Calculated properties

Formula	Symmetry	System	Method	Remark	Result
gaseous Fe(allyl)2	-	name: bis(allyl)iron	binary-encounter-Bethe (BEB) theory on Hartree-Fock orbitals with an ωB97M-V threshold	not checked against measurements	electron-impact ionization rate constant (Maxwellian EEDF, Te = 2 eV) 7.9e-16 m³/s
Si2Cl6 adsorbed on Si-terminated CoSi2(111) precovered with 2.7 (EtCp) per nm²	-	1.49 nm² cell	r2SCAN+rVV10//rev-vdW-DF2	the same calculation in rev-vdW-DF2 missed its lab check on clean surfaces	adsorption energy ΔE_ads (exothermic negative) -0.46 eV
a Ga vacancy near the interface of SiO2 on the polar faces of GaN	-	5.9 Å into the GaN from interface 1, the Ga face, (0001), of GaN against SiO2, at a site bonded to 4 N	TASK	one site in one model; the defect moves or rebonds away from this site; a broken-symmetry spin state; the same calculation in HSE06 missed its lab check	effective electron correlation energy, U_eff, of the defect in charge state +1 0.48 eV
Ge-Ge bond oxidation by HO₂⁻ in water (Ge cluster model GeH₂(GeH₃)-GeH₃)	-	oxidation by a one-step mechanism, 1 mol dm⁻³ etchant, 2 explicit water molecules added	ωB97M-V/SMD//B3LYP-D4	this method missed its lab check; the change with temperature is unreliable; ωB97M-V's barriers for Ge and SiGe are far above those from measured etch rates	Gibbs free energy barrier at 80 °C (largest rise from the reactants or any preceding minimum) 131.0 kJ/mol; log₁₀(k_TST/s⁻¹) per bond (80 °C, [etchant] = 1 M) -6.5
amorphous indium gallium zinc oxide with an atomic ratio of In:Ga:Zn = 1:1:2	-	O atom (bonded to 3 In and 1 Zn; 2.63 Å from the defect) at an O vacancy holding two H (charge 0; as two H on metals; the missing O was bonded to 1 In, 1 Ga and 2 Zn; nearest metals In at 2.1 Å, Zn at 2.1 Å, Zn at 2.1 Å, Ga at 2.5 Å and Zn at 3.4 Å)	DFT (r2SCAN)	such values missed their lab check; a learned potential made the glass	C_Q (e²qQ/h) of ¹⁷O 1.55 MHz; quadrupolar asymmetry parameter ηQ 0.47
bilayer of GaSe-type GaInS2 (S-In-Ga-S from the bottom) on ZrS2 with its upper layer shifted 7/12 of the cell's long diagonal from AbC CaaC stacking	-	sites lettered bottom to top, anions in capitals, strained to a common lattice, AbC AbbA at 1/3	r2SCAN+rVV10	not checked against measurements	energy relative to AbC AbbA stacking 14.70 meV per unit cell; interlayer separation measured between the facing planes of atoms 3.152 Å; potential step (top vacuum minus bottom vacuum) 425.9 mV
loss of H⁺ from [Fe(C₆H₅O₇)(H₂O)₃]⁻ to give [Fe(C₆H₅O₇)(OH)(H₂O)₂]²⁻ in aqueous solution	-	ligand, in any protonation state: citrate	r2SCAN-D4/SMD//B3LYP-D4 with 12 explicit outer waters	the same calculation in ωB97M-V/SMD missed its lab check; the method's mean absolute error on like measurements is 2.6 log units	ionisation constant pKa at 25 °C 8.2
one adsorbed Mn atom on a (111)-oriented Al substrate compressed by 3% along both in-plane directions	-	-	DFT (PBEsol)	the same calculation in r2SCAN+rVV10 missed its lab check on metal adatoms	E_ads (vs. isolated atom, negative = bound) -2.362 eV
amorphous In-Zn-O with In:Zn = 1:2	-	O atom (of a hydroxyl; neighbours Zn at 1.99 Å (which has 4 O), Zn at 2.03 Å (4 O), Zn at 2.12 Å (6 O); H at 0.986 Å; 0.99 Å from the defect) at interstitial H (charge +1; as a hydroxyl; nearest metals Zn at 2.3 Å, Zn at 2.4 Å, In at 2.5 Å, Zn at 2.5 Å and Zn at 2.6 Å)	LAK ΔSCF on r2SCAN geometries	a learned potential made the glass; without the cell's charged background, about 0.2 eV higher per unit of positive charge	O 1s chemical shift in binding energy, referenced to the average of all O sites in the defect-free film 1.47 eV
tantalum(IV) carbide	Fm-3m	under (111)[11-2] shear, all other stress components relaxed	DFT (PBEsol)	not checked against measurements; in r2SCAN an instability sets in before the peak	engineering shear strain at peak shear stress 49 %
gaseous Mo(C6H6)(CO)2	-	name: (benzene)dicarbonylmolybdenum	G0W0@ωB97X-D3(BJ)//ωB97X-D3(BJ)	not checked against measurements	negative of the energy of occupied level 1 relative to vacuum, counted from the highest, degenerate levels grouped 6.9 eV; negative of the energy of occupied level 2 relative to vacuum, counted from the highest, degenerate levels grouped 7.0 eV; negative of the energy of occupied level 3 relative to vacuum, counted from the highest, degenerate levels grouped 7.3 eV; negative of the energy of occupied level 4 relative to vacuum, counted from the highest, degenerate levels grouped 10.8 eV; negative of the energy of occupied level 5 relative to vacuum, counted from the highest, degenerate levels grouped 12.8 eV; negative of the energy of occupied level 6 relative to vacuum, counted from the highest, degenerate levels grouped 13.5 eV
A-type lanthanum sesquioxide	-	F-for-O substitution next to a Sr-for-La substitution, charge +1, spin 1/2, on the O site with 6 La at a mean 2.73 Å, about C1 symmetry, nucleus: O with 4 La at 2.36 to 2.52 Å, 2.98 Å from the atom with the most spin	r2SCAN on HSE06 geometries	a lower, rearranged state exists; in a test radical the isotropic part was over 25% off the all-electron value	¹⁷O Fermi contact term -11.1 MHz; ¹⁷O anisotropic HFCC A_aniso (A∥ = A_iso + 2A_aniso) -13.1 MHz